Simulation summary

With r2SCAN meta-GGA, we obtain for Sc2Ir6C (Fm-3m, #225) a K0 of 280 GPa. With the RPA on the spins' coupling (on r2SCAN+U's orbitals), we obtain for CuMn2(PO4)2 (P-1, #2) an E_AFM − EFM (RPA) of -11 meV per magnetic atom. In experiments on Ge2Se3 (amorphous), the shear modulus is 8.86 GPa (glass, listed for glass transition range). With r2SCAN+rVV10, we obtain for Ge2Se3 (P21/c, #14) a shear modulus of elasticity of 12 GPa and an elastic modulus of 30 GPa. With r2SCAN meta-GGA, we obtain for the (101) surface of NaUO3 (Pnma) a γ_surf of 1.0 J/m². Calculations on MgTi5Ga3 (P63/mcm, #193) with r2SCAN meta-GGA (remark: the magnetic order is undecided) yield a magnetic moment of 0.0 μB/atom. With r2SCAN+rVV10, we obtain for Rb2Na4Ni2O5 (Pnnm, #58) a K0 of 51 GPa. With r2SCAN meta-GGA, we obtain for KI (Fm-3m, #225) a magnetic moment of 0.0 μB/atom. With AMSET (on r2SCAN's bands), we obtain for GeAsSe (Pnna, #52) a μn in the cell of 73.5 cm2/V·s and a hole mobility μp in the solar cell of 9.6 cm2/V·s. Calculations on the (11-23) surface of Th2Mn2Co15 (R-3m, #166) with r2SCAN meta-GGA yield a γ_surf of 2.0 J/m². Calculations on BaO3 (P-421m, #113) with HSE06 hybrid DFT yield a ΔHf of -1.3 eV/atom. Calculations on α-Ca2SiO4 (P-3m1, #164) with AFQMC on cohesion (with the RPA's size correction) yield a cohesive energy from auxiliary-field quantum Monte Carlo of 6.018 eV/atom and a relative correlation contribution to the cohesive energy of 30 %. With r2SCAN+DMFT at 600 K with a fixed double counting, paramagnetic, we obtain for TiCrC2 (P63/mmc, #194) a charge gap of the paramagnetic DMFT solution of 0.0 eV, a mass enhancement m*/m from DFT+DMFT of 1.12, a Sommerfeld constant per formula unit calculated within DMFT of 1.0 mJ/(mol K²), a maximum root-mean-square z component of the instantaneous local moment in DMFT of 1.85 μ_B and a maximum single-axis long-lived local moment of the paramagnetic phase from DMFT of 0.07 μ_B.